We ran DFT-r2SCAN on tetragonal NiLuBC (space group P4/nmm) and found that its min. plasma freq. over all directions is 3.26 eV, its ħω_p (largest principal component) is 3.72 eV, its root mean square Fermi velocity is 5.42 10⁵ m/s, its ρλ product is 24.1 10⁻¹⁶ Ω m², its resistivity × electron MFP, best axis is 20.1 10⁻¹⁶ Ω m² and its resistivity × electron MFP, worst axis is 26.8 10⁻¹⁶ Ω m².
When hexagonal CdBa4Ge6 (space group P-6m2) is calculated with DFT-PBE, the min. plasma freq. over all directions is 1.46 eV, the ħω_p (largest principal component) is 2.49 eV, the root mean square Fermi velocity is 2.88 10⁵ m/s, the ρλ product is 45.6 10⁻¹⁶ Ω m², the resistivity × electron MFP, best axis is 27.1 10⁻¹⁶ Ω m² and the resistivity × electron MFP, worst axis is 69.2 10⁻¹⁶ Ω m².
When SrIn2 (space group Imma) is calculated with DFT-r2SCAN, the min. plasma freq. over all directions is 2.34 eV, the ħω_p (largest principal component) is 3.54 eV, the root mean square Fermi velocity is 6.00 10⁵ m/s, the ρλ product is 36.2 10⁻¹⁶ Ω m², the resistivity × electron MFP, best axis is 27.2 10⁻¹⁶ Ω m² and the resistivity × electron MFP, worst axis is 52.6 10⁻¹⁶ Ω m².
When Ba3IrN3 (space group P63/m) is calculated with DFT-PBEsol, the min. plasma freq. over all directions is 0.71 eV, the ħω_p (largest principal component) is 3.56 eV, the root mean square Fermi velocity is 2.48 10⁵ m/s, the ρλ product is 29.6 10⁻¹⁶ Ω m², the resistivity × electron MFP, best axis is 11.1 10⁻¹⁶ Ω m² and the resistivity × electron MFP, worst axis is 182.2 10⁻¹⁶ Ω m².
We ran DFT-r2SCAN on cubic Rh2HfMg (space group Fm-3m) and found that its min. plasma freq. over all directions is 3.09 eV, its ħω_p (largest principal component) is 3.09 eV, its root mean square Fermi velocity is 5.22 10⁵ m/s, its ρλ product is 29.0 10⁻¹⁶ Ω m², its resistivity × electron MFP, best axis is 29.0 10⁻¹⁶ Ω m² and its resistivity × electron MFP, worst axis is 29.0 10⁻¹⁶ Ω m².
We ran DFT-r2SCAN on CaCu5-type Fe5Th and found that its min. plasma freq. over all directions is 4.03 eV, its ħω_p (largest principal component) is 4.10 eV, its root mean square Fermi velocity is 3.74 10⁵ m/s, its ρλ product is 12.5 10⁻¹⁶ Ω m², its resistivity × electron MFP, best axis is 11.8 10⁻¹⁶ Ω m² and its resistivity × electron MFP, worst axis is 14.2 10⁻¹⁶ Ω m².
We ran DFT-r2SCAN on tetragonal Ir4RbP3 (space group P4/mmm) and found that its min. plasma freq. over all directions is 2.04 eV, its ħω_p (largest principal component) is 4.66 eV, its root mean square Fermi velocity is 4.83 10⁵ m/s, its ρλ product is 17.2 10⁻¹⁶ Ω m², its resistivity × electron MFP, best axis is 13.6 10⁻¹⁶ Ω m² and its resistivity × electron MFP, worst axis is 36.0 10⁻¹⁶ Ω m².
We ran DFT-r2SCAN on Co2FeSi (space group Fm-3m) and found that its min. plasma freq. over all directions is 6.30 eV, its ħω_p (largest principal component) is 6.30 eV, its root mean square Fermi velocity is 9.98 10⁵ m/s, its ρλ product is 13.0 10⁻¹⁶ Ω m², its resistivity × electron MFP, best axis is 13.0 10⁻¹⁶ Ω m² and its resistivity × electron MFP, worst axis is 13.0 10⁻¹⁶ Ω m².
When tetragonal Ga3ReZr4 (space group I4/mcm) is calculated with DFT-PBE, the min. plasma freq. over all directions is 2.20 eV, the ħω_p (largest principal component) is 2.56 eV, the root mean square Fermi velocity is 2.00 10⁵ m/s, the ρλ product is 19.6 10⁻¹⁶ Ω m², the resistivity × electron MFP, best axis is 17.2 10⁻¹⁶ Ω m² and the resistivity × electron MFP, worst axis is 21.0 10⁻¹⁶ Ω m².
We ran DFT-r2SCAN on tetragonal Sn4RhLi (space group I4/mcm) and found that its min. plasma freq. over all directions is 2.26 eV, its ħω_p (largest principal component) is 4.55 eV, its root mean square Fermi velocity is 6.44 10⁵ m/s, its ρλ product is 33.9 10⁻¹⁶ Ω m², its resistivity × electron MFP, best axis is 19.1 10⁻¹⁶ Ω m² and its resistivity × electron MFP, worst axis is 55.4 10⁻¹⁶ Ω m².
When monoclinic Pt2PaTh (space group P21/c) is calculated with DFT-PBEsol, the min. plasma freq. over all directions is 1.70 eV, the ħω_p (largest principal component) is 2.50 eV, the root mean square Fermi velocity is 1.73 10⁵ m/s, the ρλ product is 20.7 10⁻¹⁶ Ω m², the resistivity × electron MFP, best axis is 14.9 10⁻¹⁶ Ω m² and the resistivity × electron MFP, worst axis is 30.4 10⁻¹⁶ Ω m².
We ran DFT-r2SCAN on hexagonal cobalt monosilicide (CoSi) (space group P-62m) and found that its min. plasma freq. over all directions is 2.21 eV, its ħω_p (largest principal component) is 8.69 eV, its root mean square Fermi velocity is 7.36 10⁵ m/s, its ρλ product is 12.8 10⁻¹⁶ Ω m², its resistivity × electron MFP, best axis is 4.9 10⁻¹⁶ Ω m² and its resistivity × electron MFP, worst axis is 63.6 10⁻¹⁶ Ω m².
When hexagonal Ir3LaSi2 (space group P6/mmm) is calculated with DFT-r2SCAN, the min. plasma freq. over all directions is 3.32 eV, the ħω_p (largest principal component) is 8.15 eV, the root mean square Fermi velocity is 8.15 10⁵ m/s, the ρλ product is 14.7 10⁻¹⁶ Ω m², the resistivity × electron MFP, best axis is 7.3 10⁻¹⁶ Ω m² and the resistivity × electron MFP, worst axis is 30.1 10⁻¹⁶ Ω m².
We ran DFT-PBE on CeNiBe (space group P-62m) and found that its min. plasma freq. over all directions is 2.53 eV, its ħω_p (largest principal component) is 3.24 eV, its root mean square Fermi velocity is 1.96 10⁵ m/s, its ρλ product is 13.7 10⁻¹⁶ Ω m², its resistivity × electron MFP, best axis is 10.3 10⁻¹⁶ Ω m² and its resistivity × electron MFP, worst axis is 16.4 10⁻¹⁶ Ω m².
When VMo2P (space group I-42m) is calculated with DFT-r2SCAN, the min. plasma freq. over all directions is 2.16 eV, the ħω_p (largest principal component) is 2.32 eV, the ρλ product is 26.1 10⁻¹⁶ Ω m², the resistivity × electron MFP, best axis is 24.9 10⁻¹⁶ Ω m², the resistivity × electron MFP, worst axis is 26.7 10⁻¹⁶ Ω m² and the root mean square Fermi velocity is 2.34 10⁵ m/s.
We ran r2SCAN+rVV10 on tetragonal Ni2ScLiSb2 (space group P-4m2) and found that its min. plasma freq. over all directions is 3.42 eV, its ħω_p (largest principal component) is 4.41 eV, its root mean square Fermi velocity is 4.96 10⁵ m/s, its ρλ product is 15.4 10⁻¹⁶ Ω m², its resistivity × electron MFP, best axis is 13.3 10⁻¹⁶ Ω m² and its resistivity × electron MFP, worst axis is 23.0 10⁻¹⁶ Ω m².